When rhenium on the aluminum site (Re$_{Al}$) in YAG (yttrium aluminium garnet) (site 16a, first coordination shell 6 × O, average site–O distance 1.92 Å) is calculated with r2SCAN with HSE06 band edges (remark: the carriers may be the host's own; a charge may not be stable), the maximum stable charge state, q$_{max}$ is 4 e.
We ran r2SCAN with HSE06 band edges on sodium on the zirconium site (Na$_{Zr}$) in ZrO$_2$ (zirconium(IV) oxide) (No. 29) (remark: a further charge may be stable) and found that its maximum stable charge state, q$_{max}$ is 1 e.
We ran HSE06 on Ge-site Gd in ordered GeSe0.75S0.25 (P-1) (ordered alloy, Wyckoff 2i, site coordination 1 S + 2 Se, d_avg = 2.53 Å) (remark: a further charge may be stable; this method missed its lab check) and found that its maximum stable charge state, q$_{max}$ is 1 e and its lowest charge state that is stable is 0.00 e.
We ran DD-RSH-CAM on silicon on the aluminum site (Si$_{Al}$) in AlInP$_2$ (No. 115) (remark: a further charge may be stable; this method missed its lab check) and found that its maximum stable charge state, q$_{max}$ is 1 e and its lowest charge state that is stable is 0.00 e.
We ran HSE06 on selenium on the arsenic site (Se$_{As}$) in Al$_3$As$_4$In (No. 215) (ordered alloy) (remark: this method missed its lab check) and found that its maximum stable charge state, q$_{max}$ is 1 e and its lowest charge state that is stable is 0.00 e.
When palladium on the aluminum site (Pd$_{Al}$) in zinc blende aluminum monophosphide is calculated with r2SCAN with HSE06 band edges, the maximum stable charge state, q$_{max}$ is 1 e.
We ran r2SCAN with HSE06 band edges on rhodium on the yttrium site (Rh$_{Y}$) in Al$_3$N$_4$Y (No. 8) (ordered alloy) (remark: a charge may not be stable; the carriers may be the host's own) and found that its maximum stable charge state, q$_{max}$ is 3 e.
We ran r2SCAN with HSE06 band edges on platinum on the zirconium site (Pt$_{Zr}$) in HfZrO$_4$ (hafnium zirconate) (No. 65) and found that its maximum stable charge state, q$_{max}$ is 2 e and its lowest charge state that is stable is -4 e.
We ran DD-RSH-CAM on Pt on Hf's site in 1T-HfS2 (P-3m1) and found that its maximum stable charge state, q$_{max}$ is 0.00 e.
When Bi on the Al site in magnesium aluminum oxide spinel is calculated with HSE06 (remark: a further charge may be stable), the maximum stable charge state, q$_{max}$ is 2 e and the lowest charge state that is stable is -3 e.
We ran r2SCAN with HSE06 band edges on interstitial O in Ga7AlAs8 (F-43m) (an ordered alloy) (remark: a lower state may be missing; a further charge may be stable; a charge may not be stable) and found that its maximum stable charge state, q$_{max}$ is 0.00 e and its lowest charge state that is stable is -2 e.
We ran DD-RSH-CAM on bismuth on the gallium site (Bi$_{Ga}$) in AlGa$_3$P$_4$ (No. 215) (ordered alloy) (remark: a further charge may be stable) and found that its maximum stable charge state, q$_{max}$ is 2 e and its lowest charge state that is stable is 0.00 e.